* Pb2AlSbO6 [#160]: HSE06 formation energy per atom -1.64 eV/atom
* CsTl(IO3)2 [#160]: r2SCAN V/N 19.6 Å^3/atom
* ZnPdPt2O6 [#65]: PBEsol, quasi-harmonic to first order direction-averaged linear CTE at 300 K from PBEsol 6.1 10⁻⁶/K, PBEsol mean coefficient of linear thermal expansion (CLTE) between 300 and 1000 K 7.6 10⁻⁶/K, thermodynamic Gruneisen parameter γth from PBEsol at T = 300 K 1.40
* Na4SnSb3 [Amm2]: r2SCAN+rVV10 smallest principal plasma frequency ħω_p 2.18 eV, solar absorptance of a flat surface 42 %, localised surface plasmon Q factor (−ε1/ε2) for 633 nm light 0.51, spectral reflectance at 633 nm 50 %
* LiRh2As [Fm-3m]: r2SCAN theoretical E_gap 0.00 eV
* MgClF [#129]: r2SCAN (remark: without LO-TO splitting) top zone-centre optical mode 476 cm⁻¹
* Na7TaAs4 [Pmn21]: r2SCAN, of the electrons alone, at long wavelengths birefringence 0.021, refractive index n 2.569
* Ti4In2CN [#164]: r2SCAN electrical resistivity of a square nanowire 8 nm wide at 300 K (r2SCAN) 34.7 μΩ·cm